Formula	Space group	Method	F$_{vib}$(50 K) [meV per atom]	F$_{vib}$(100 K) [meV per atom]	F$_{vib}$(200 K) [meV per atom]	F$_{vib}$(298 K) [meV per atom]	F$_{vib}$(600 K) [meV per atom]	F$_{vib}$(1000 K) [meV per atom]
Zn3In2Te6	R3	r2SCAN+rVV10	20	13	-15	-55	-221	-501
Al$_2$TeSe$_4$	I4/m	r2SCAN+rVV10	33	29	8	-22	-159	-398
CsSH	I4/m	r2SCAN+rVV10	82	76	53	21	-113	-343
LuBiO$_3$	Pnma	r²SCAN	49	46	31	8	-104	-309
Hg$_2$P$_3$Cl	C2/c	r²SCAN	35	30	7	-25	-166	-411
gadolinium bromotungstate (GdWO$_4$Br)	P$\bar{1}$	r²SCAN	58	54	38	13	-100	-306
Ba$_3$As$_2$O	Pbam	r2SCAN+rVV10	23	16	-11	-49	-210	-483
Sr$_5$Ag$_2$O$_8$	I4/mmm	r²SCAN	49	47	34	12	-95	-295
AgVAsO$_6$	C2/c	r²SCAN	73	72	64	49	-32	-192
Ag$_2$TiSiO$_5$	P4/nmm	r²SCAN	67	63	48	25	-81	-275
MgCo$_2$(PO$_4$)$_2$	P2$_1$/c	r2SCAN+U	88	87	80	66	-8	-158
orthorhombic praseodymium chromite	-	r2SCAN+U	65	64	55	39	-46	-215
BaTeSe	Cc	r2SCAN+rVV10	15	6	-27	-72	-255	-558
Ag$_2$NiCr$_2$Se$_6$	C2/m	r²SCAN	26	21	-2	-36	-185	-441
cubic perovskite LiEuH$_3$	-	r²SCAN	111	109	101	89	24	-111
Y$_3$ONS$_2$	C2/m	r²SCAN	50	48	36	15	-88	-282
FeSb$_2$O$_6$	P4$_2$/mnm	r2SCAN+U	72	71	64	50	-27	-185
Ti$_2$WO$_6$	C2/m	r2SCAN+U	70	69	62	48	-30	-189
Ga$_7$Te$_{10}$	R32	r2SCAN+rVV10	22	15	-11	-50	-211	-484
RbCrUO$_6$(OH)·H$_2$O	P2$_1$/c	r²SCAN	117	114	101	82	-10	-181
SrCaZnSbAs	Cmc21	r2SCAN+rVV10	24	19	-4	-39	-189	-449
vanadium(II) bromide (VBr$_2$)	P$\bar{3}$m1	r2SCAN+U+rVV10	27	22	1	-32	-176	-427
AgMnCr$_4$Se$_8$	F$\bar{4}$3m	r²SCAN	30	26	7	-23	-159	-398
CuAl	Pnma	r²SCAN	39	36	22	-3	-120	-334
Ba$_2$Ni$_7$F$_{18}$	P$\bar{1}$	r2SCAN+U	50	48	37	16	-86	-278
Sr$_2$LaF$_8$	Immm	r²SCAN	39	36	21	-4	-122	-337
CoMnCr$_4$S$_8$	F$\bar{4}$3m	r²SCAN	46	44	33	13	-90	-285
lutetium aluminum garnet (Lu$_3$Al$_5$O$_{12}$)	-	r²SCAN	80	79	73	60	-12	-161
CuSe$_2$Br	P2$_1$/c	r2SCAN+rVV10	23	17	-9	-46	-203	-472
Ca$_4$P$_2$O	I4/mmm	r²SCAN	39	37	21	-4	-123	-339
tetragonal LaOF	P4/nmm	r²SCAN	46	44	32	10	-97	-297
NiTeO4	Imma	r2SCAN+U	72	71	63	49	-29	-188